First-principles data

Task: estimate the DFT (PBEsol) result for distrontium cuprate [Immm].
Answer: density of states within about 0.2 eV of the Fermi level 0.116 states/eV per atom

Q: What does WC give for CCrNTi [R3m] (remark: not the ground state)?
A: The density of states within about 0.2 eV of the Fermi level is 0.741 states/eV per atom, the mean Fermi velocity is 2.392 10⁵ m/s, the spin polarisation near the Fermi level is 42.47 % and the largest spin moment on one atom is 1.536 μB.